First-principles data

## LaIrH$_6$ (R-3m), (11-20) biaxial strain, ε = +2.4%
r²SCAN+D3(BJ) results
lowest optical phonon frequency at Γ (imaginary shown as negative): 64.88 cm^-1
direction-averaged optical dielectric constant: 6.092
directionally averaged long-wavelength refractive index: 2.468